Calculated properties

Crystal & Symmetry & System & Functional & Remark & Energy of formation [eV] \\
\hline
W$_{2}$SeTe$_{3}$ & P3m1 & neutral point defect Te$_{\mathrm{Se}}$, 24-atom cell, from the pure elements & rev-vdW-DF2 & - & 0.63 \\
NbW3 & P4/mmm & neutral Nb vacancy, 32-atom cell, Nb-rich & PBEsol & - & 4.87 \\
BiSbTe$_{3}$ & - & neutral point defect Bi$_{\mathrm{Sb}}$ in a sheet, 20-atom cell, from the pure elements & PBE+D3(BJ) & - & -0.26 \\
Ga2SeS & - & neutral S-on-Se antisite in a sheet, 36-atom cell, from the pure elements & LDA & doubtful: it includes the strain energy of another functional's geometry & -0.42 \\
VWSi2C4 & P3m1 & neutral C vacancy (next to 3 Si and 1 V), 32-atom cell, from the pure elements & PBE & - & 1.84 \\
Be12Ti & C2/m & neutral Be vacancy (12-fold site), 26-atom cell, Ti-rich & PET-OMAD-S (machine-learned potential) & - & 1.38 \\
Ga$_{2}$AlPSb$_{2}$ & P3m1 & neutral point defect V$_{\mathrm{Sb}}$ (next to 4 Ga), 24-atom cell, from the pure elements & PET-OMat-S (machine-learned potential) & - & 2.37 \\
Hf$_{3}$ZrSe$_{5}$Te$_{3}$ & Pm & neutral point defect Zr$_{\mathrm{Hf}}$ (site 3 of 3), 24-atom cell, from the pure elements & PBE+D3(BJ) & - & -0.12 \\
Sn$_{2}$Ge$_{5}$Si & P3m1 & neutral point defect H$_{\mathrm{i}}$, 32-atom cell, from the pure elements & SevenNet-0 (machine-learned potential) & - & 0.69 \\
Sn$_{3}$SiC$_{4}$ & P$\bar{4}$3m & neutral point defect V$_{\mathrm{Si}}$, 32-atom cell, from the pure elements & r2SCAN+D3(BJ) & doubtful: it includes the strain energy of another functional's geometry & 7.93 \\
Hg2ZnTeS2 & Cm & neutral Hg-on-Te antisite, 30-atom cell, from the pure elements & SevenNet-0 (machine-learned potential) & - & 1.11 \\
Ga & Cmce & neutral point defect B$_{\mathrm{i}}$, 32-atom cell, from the pure elements & SevenNet-0 (machine-learned potential) & doubtful: it relaxed to a cell whose proportions differ from the given one's by over 8% & 1.81 \\
Mg$_{2}$TiGeO$_{6}$ & R3 & neutral point defect V$_{\mathrm{Ti}}$, 40-atom cell, from the pure elements & PBEsol & - & 15.12 \\
indium gallium aluminum oxide InGa$_{2}$AlO$_{6}$ & R3 & neutral point defect V$_{\mathrm{Ga}}$ (site 2 of 2), 40-atom cell, from the pure elements & SevenNet-0 (machine-learned potential) & - & 8.23 \\
Cd$_{2}$SSe & P3m1 & neutral point defect V$_{\mathrm{S}}$ (site 1 of 2), 32-atom cell, from the pure elements & PET-OMat-S (machine-learned potential) & - & 2.83 \\
wurtzite GaN & P6$_{3}$mc & neutral point defect N$_{\mathrm{i}}$, 36-atom cell, N-rich & PET-OMat-S (machine-learned potential) & - & 4.30 \\
TiPBr & P3m1 & neutral point defect Br$_{\mathrm{P}}$, 27-atom cell, from the pure elements & PET-OMat-S (machine-learned potential) & doubtful: it includes the strain energy of another functional's geometry & -1.10 \\
wurtzite CdSe & - & neutral point defect H$_{\mathrm{i}}$, 36-atom cell, Se-rich & LDA & doubtful: it includes the strain energy of another functional's geometry & 1.41 \\
In$_{4}$Sb$_{3}$P & P$\bar{4}$3m & neutral point defect V$_{\mathrm{In}}$, 32-atom cell, from the pure elements & MACE-MPA-0 (machine-learned potential) & - & 1.44 \\
SiGe & P1 & neutral point defect V$_{\mathrm{Ge}}$ (site 4 of 4), 32-atom cell, Si-rich & PBEsol & - & 3.43 \\
hafnium zirconium oxide HfZrO$_{4}$ & I4$_{1}$/a & neutral point defect V$_{\mathrm{O}}$, 24-atom cell, from the pure elements & PBE & - & 5.89 \\
TiTaCo$_{6}$ intermetallic & P4/mmm & neutral point defect V$_{\mathrm{Co}}$ (next to 8 Co and 4 Ti), 32-atom cell, from the pure elements & PET-OMat-S (machine-learned potential) & - & 2.01 \\
titanium aluminum nitride Ti$_{2}$AlN & Cmcm & neutral point defect V$_{\mathrm{Al}}$, under -0.5% of biaxial strain in the (10-10) plane (on the ordered crystal's own axes), 32-atom cell, from the pure elements & r2SCAN+rVV10 & doubtful: it includes the strain energy of another functional's geometry & 3.40 \\
PbSiO$_{3}$ & Pm$\bar{3}$m & neutral point defect Si$_{\mathrm{Pb}}$, 40-atom cell, from the pure elements & PBE & doubtful: it includes the strain energy of another functional's geometry & 1.23 \\